compound & space group & system & theory & remark & result \\
\hline
AsTe$_2$ & C2/m & applied [001]–[010] shear of +4.5% & LDA & without LO-TO splitting & highest-frequency Γ mode without LO–TO splitting 195 cm⁻¹ \\
B2 PdCu & - & -1.5% biaxial (111) strain at constant perpendicular cell length & PET-OMAD-S (machine-learned potential) & - & strain energy E$_s$ 7.804 meV atom⁻¹; average of the two in-plane principal stresses (tension taken as positive) -6.707 GPa \\
LaFCl$_2$ & R3m & - & r²SCAN+D3(BJ) & - & average volume per atom 24.0 Å³/atom \\
Lu$_2$Mn$_3$NiSi$_4$ & C222 & - & HSE06 & - & electronic DOS in a window of about ±0.2 eV centered on the Fermi energy 0.334 states/eV per atom; spin polarization near E$_F$ -38.19 %; largest atomic spin magnetic moment 4.029 μB \\